DFT results

HSE06 hybrid DFT run on CsLiHgF6 (space group P3m1) finished: volume = 21 Å3/atom
HSE06 hybrid DFT run on BGa2As2Sb (space group P3m1) finished: calculated electronic band gap = 1.5 eV